DFT results

We ran r2SCAN+SOC on the point defect Cᵢ (q = 0) in Nb₂VSi₂ (space group P4/mbm, No. 127) (30-atom host supercell, chemical potentials taken from the elemental phases) and found that its ΔE_f is 0.0 eV.